When Sr$_2$Fe$_2$OS$_2$Cl$_2$ (I4/mmm) ([001] axis strained uniaxially by +2%) is calculated with HSE06 (remark: doubtful), the computed band gap is 1.93 eV.
When ordered HgS$_{0.5}$Se$_{0.5}$ (I4$_1$/amd) (at p = 2 GPa) is calculated with r2SCAN, the lattice constant a is 5.592 Å, the lattice constant c is 11.13 Å, the density is 9.779 g/cm³, the mean distance to the nearest neighbour is 2.730 Å and the mean distance from the Hg site to its 6 nearest neighbours is 2.792 Å.
We ran r²SCAN+D3(BJ) on HfSnS3Se (Pm) and found that its energy of formation is -1.13 eV per atom.
We ran SCAN on ordered Rh$_3$As$_{0.5}$P$_{1.5}$ (Fmm2) (remark: doubtful: it includes the strain energy of another functional's geometry) and found that its energy of mixing from Rh3P2 and Rh3As2 in the P-4m2 structure is 0.839 meV/atom.